Hf2SnSSe5 (P3m1), -2% biaxial strain in the (0001) plane; r2SCAN+D3(BJ); atomic volume: 24.3 A^3/atom
Cu4ZnHgGe2S2Se6 (#8), -1.5% (001) biaxial strain; r2SCAN; maximum first-shell Zn–neighbour separation r_max: 2.516 Å; strain component in the direction normal to (001): 1.318 %
RhCo2Pt2Al5 (P4/mmm); HSE06; mean density of states in a window of roughly ±0.2 eV centred on EF: 0.211 states/eV per atom; degree of spin polarisation around EF: 0.84 %; maximum spin magnetic moment on a single atom: 1.438 Bohr magnetons
CaLaIrZn (#38); PET-OMat-S (machine-learned potential); atomic volume: 24.8 A^3/atom
BaRhSeO6 (#149); MACE-MPA-0 (machine-learned potential); bulk modulus: 87 GPa
Fe3Co5Pd2 (#156); EAM (force field); Hill-averaged shear modulus GH: 49.06 GPa; isotropic Young's modulus in the Voigt–Reuss–Hill (VRH) scheme: 133.5 GPa; elastic tensor component C11: 229.2 GPa; elastic tensor component C12: 150.0 GPa; elastic tensor component C13: 102.2 GPa; elastic tensor component C33: 268.9 GPa
Pb2CaNSb (P4/mmm); WC+SOC; mean density of states in a window of roughly ±0.2 eV centred on EF: 0.360 states/eV per atom
La4Pt2Pd2As3P (C2), +1% biaxial strain in the (001) plane; PBEsol; average in-plane stress (σxx + σyy)/2 (tensile > 0): 2.382 GPa
SiH4 (silicon tetrahydride) (#15), at 8 GPa; r2SCAN+D3(BJ); strong-absorption edge at α = 10 × 10⁴ cm⁻¹: 6.350 eV; reflectivity at 589 nm: 10.75 %; refractive index at 589 nm: 1.976; k (589 nm): 0.000; refractive index at 193 nm: 2.929; k (193 nm): 0.178
C16H15 (#2), at 0.5 GPa; HSE06+D3(BJ) (remark: doubtful: the cell isn't fully relaxed); atomic volume: 8.3 A^3/atom
CeAuOS (#67); PBEsol; length of lattice vector a: 5.530 Å; lattice parameter b: 5.615 Å; c-axis length: 9.024 Å; ρ: 9.130 g/cm3; mean nearest-neighbor separation: 2.370 Å; min. Au–1NN distance: 2.415 Å
VNbCo6 (#187); r2SCAN; atomic volume: 11.1 A^3/atom